InSnTe2 [P4/mmm], (001) biaxial strain, ε = -0.5%
functional: DFT (PBEsol)
wavenumber of the lowest-lying optical phonon at the Brillouin zone centre (negative if imaginary): 30.92 cm^-1